First-principles data

MACE-MPA-0 (machine-learned potential) run on BaCdAsF in P4/nmm, +1% uniaxial strain along [001] finished: elastic strain energy = 0.256 meV atom⁻¹, tension-positive uniaxial stress = 0.338 GPa
MACE-MPA-0 (machine-learned potential) run on HfNbGe₂O₈ in P4̄m2 finished: lowest zone-center optical phonon frequency (negative if imaginary) = -93.15 cm^-1
PET-OMAD-S (machine-learned potential) run on Zn₄NSbBr₂ in I4̄m2 finished: V/N = 19 A^3/atom
EAM (force field) run on NiPtCu₆ in Fm3̄m finished: K_0 = 153 GPa
LDA run on AgNO₂ in Imm2 (remark: without LO-TO splitting) finished: maximum zone-center phonon frequency (no LO-TO splitting) = 1305 cm^-1
PBEsol run on Ba3WO6 in R-3, -0.8% biaxial strain in the (0001) plane finished: elastic strain energy = 0.898 meV atom⁻¹, mean in-plane stress (negative in compression) = -0.860 GPa
PBE+U run on Rb₂MnV₂O₇ in P4̄2₁m finished: magnetization M = 0.4 μB per atom
SevenNet-l3i5 (machine-learned potential) run on Zn₃SeTe₂ in I4̄m2, -1.2% uniaxial strain along [001] finished: elastic strain energy = 0.371 meV atom⁻¹, tension-positive uniaxial stress = -0.356 GPa